Calculated properties

Compound	Case	Functional	Remark	Result
freestanding (01-12)-oriented α-Ga2O3 (corundum structure, R-3c) film 8 cation layers thick	indexed on a 5.0 × 5.0 × 13.4 Å cell, bare	LDA on r²SCAN+rVV10 geometries	not checked against measurements	surface energy (mean of both faces) 1.60 J/m²; energy relative to the bulk β (C2/m) phase 325.3 meV per cation; energy of the crystal that it was cut from relative to the bulk β (C2/m) phase -6.1 meV per cation; magnitude of the difference between its faces' vacuum levels 0.00 eV
4H-SiC	boron–vacancy complex (B_Si–v_C), 4H polytype, charge -1, on the C site with 4 Si at 1.88 to 1.90 Å and the Si site with 4 C at 1.88 to 1.89 Å	r2SCAN meta-GGA	such values missed their lab check; the frozen core may make Si's shifts 10 to 20% too large	initial-state Si 2p binding-energy shift from the perfect crystal (one atom 4.0 Å from the defect's centre) -0.46 eV; initial-state Si 2p binding-energy shift from the perfect crystal (one atom 5.5 Å from the defect's centre) -0.47 eV
clean monoclinic HfO2(001) surface	S atom (bonded to H and C, and to Hf of the surface; donating an H bond to O) of intact adsorbed EtSH, coverage 0.95 per nm²	r²SCAN ΔSCF on r²SCAN+rVV10 geometries	its lab check passed, but had no case like this; the surface is metastable, as it has a lower form; at best metastable, as a reacted form is lower	core-level S 2p3/2 binding energy (from the vacuum level of the adsorbate-free surface, calibrated to one measured line) 169.12 eV
non-crystalline InGaZnO4	O atom (bonded to 1 In and 2 Zn; 3.50 Å from the defect) at an O vacancy (charge +2; the missing O was bonded to 2 In and 1 Zn; nearest metals Zn at 2.0 Å, In at 2.1 Å, In at 2.3 Å, Zn at 2.7 Å and Zn at 3.1 Å)	r2SCAN meta-GGA	such values missed their lab check; a learned potential made the glass	quadrupole coupling C_Q of ¹⁷O 4.31 MHz; field-gradient asymmetry η 0.26
a-In-Zn-O (cation ratio In:Zn = 1:3)	O atom (neighbours Zn at 1.88 Å (which has 4 O), Zn at 2.02 Å (5 O), Zn at 2.06 Å (4 O), In at 2.32 Å (4 O); 3.4 Å from the defect) at an O vacancy (charge 0; the missing O was bonded to 1 In and 3 Zn; nearest metals Zn at 1.7 Å, In at 1.9 Å, Zn at 1.9 Å, Zn at 2.2 Å and Zn at 3.0 Å), 1 eV broadening, energy scale calibrated to ZnO's measured peak	LAK with a full core hole on r²SCAN geometries	such values missed their lab check; a learned potential made the glass; it may ionize in a larger cell	onset of the O K-edge absorption (where the cross-section reaches 0.25 Mb) 531.22 eV; centroid of the O K-edge absorption (over 528 to 548 eV) 538.47 eV; peak energy of the O K-edge absorption (1st of 4 peaks) 533.2 eV; peak energy of the O K-edge absorption (2nd of 4 peaks) 536.1 eV; peak energy of the O K-edge absorption (3rd of 4 peaks) 538.5 eV; peak energy of the O K-edge absorption (4th of 4 peaks) 540.6 eV
adsorbed CH2C(C)C(CH2)O on Ru(10-11)	-	optB88-vdW//rev-vdW-DF2	the same calculation in rev-vdW-DF2 missed its lab check	formation energy (against CH4(g), H2O(g) and H2(g)) 4.07 eV
P substituting for Co at the coincidence interface of Si-terminated CoSi2(111) with Ta-terminated WC-type TaN(0001)	one solute atom per 0.86 nm², matched at 7:12 surface cells, rotated by 10.9°, TaN strained by -2.2% and -2.2%	r2SCAN meta-GGA	not checked against measurements; an idealized interface, with no sites tried inside the TaN; the conductor would break within itself first	free-surface segregation energy from a substitutional site in bulk CoSi2 (negative if bound) (solute on the TaN fracture surface) -2.42 eV
gaseous BH2(NMe3)	name: dihydrido(trimethylamine)boron	PBE0-D3(BJ)//ωB97X-D3(BJ)	not checked against measurements	vertical ionization energy 5.81 eV; adiabatic ionization energy 5.25 eV
Ta(NH3)I2* → Ta(NH2)I2* + H* on the N-terminated ε-TaN(10-11) surface	-	RPBE//rev-vdW-DF2	this method puts whole depositions too far uphill	reaction energy (each species adsorbed separately) -1.02 eV
SnF4(001) facet	reaction Sn(SCH3)2* + F* + CH3SH(g) → Sn(SCH3)3* + HF(g) at a top Sn atom (originally bonded to 6 F), 1.65 nm² cell	RPBE//r²SCAN+rVV10	not checked against measurements; a state may be metastable	reaction energy of the ligand's uptake 0.12 eV
the gas-phase dissociative electron attachment e⁻ + SiHMe(OEt) → SiMe(OEt)⁻ + H	-	B2GP-PLYP-D3(BJ)//ωB97X-D3(BJ)	not checked against measurements	thermochemical threshold energy at 0 K 2.21 eV
molybdenum–palladium neutral-atom pair in isolation	lowest electronic state found, positive if the Pd end is positive	scalar-relativistic r²SCAN	-	dipole moment (1.3 Å apart) -0.40 D; dipole moment (1.4 Å apart) -0.53 D; dipole moment (1.5 Å apart) -0.64 D; dipole moment (1.6 Å apart) -1.42 D; dipole moment (1.8 Å apart) -1.08 D; dipole moment (2 Å apart) -0.90 D